{"formula": "TaPt", "sg": "Cmcm, #63", "xc": "HSE12s", "remark": "doubtful: it includes the strain energy of another functional's geometry", "energy relative to the P4/mmm phase [meV per atom]": 69.78}
{"formula": "Sr2SSe", "sg": "R-3m", "xc": "PET-OMat-S+D3(BJ) (machine-learned potential)", "energy relative to the P4/mmm phase [meV per atom]": -9.07}